Calculated properties

Compound  Symmetry  Case  Theory  Result
TaO(AsO₄)  Cmc2₁  -  r2SCAN meta-GGA  crystallographic density D_x 5.11 g cm⁻³; cohesive energy (E_coh) 5.80 eV atom⁻¹
LiZr₃Al₂N  Fd3̄m  -  r2SCAN meta-GGA  shear modulus 84 GPa; modulus of elasticity 204 GPa
K₂Br  P6₃/mmc  (101̄5) facet  r2SCAN+rVV10  vacuum work function 2.20 eV
Ta2S3  P63/mmc  -  r2SCAN meta-GGA  cell volume per atom 18.2 A^3/atom
SrMnO₄  P2₁/c  -  r2SCAN+U  crystallographic density D_x 4.02 g cm⁻³; decomposition energy ΔE_d (compound minus competing phases) 110 meV/atom
LaNiZn  P6̄2m  -  r2SCAN, harmonic  softest optical mode frequency at the Γ point (r2SCAN, negative for an unstable mode) 56 cm^-1; r2SCAN frequency of the highest-lying Γ phonon before the LO-TO correction 194 cm^-1; min. cell-doubling phonon freq. (r2SCAN, imaginary as negative) 35 cm^-1; largest imaginary phonon frequency (r2SCAN, given as negative, 0 if none) 0 cm^-1; maximum phonon frequency (r2SCAN) 202 cm^-1; first moment of the normalized r2SCAN phonon density of states 105 cm^-1
La6PdI8  R-3  (0001) surface  r2SCAN+rVV10  vacuum work function 3.83 eV
NiAg6Al2  I4/mmm  (107) surface, no spin  r2SCAN meta-GGA  E_surf 1.12 J/m2